Formula, Space group, Method, V/N [A^3/atom]
Pd₅Mg, No. 12, PBEsol, 14.8
Ag₂CuPO₄, No. 1, r2SCAN, 12.7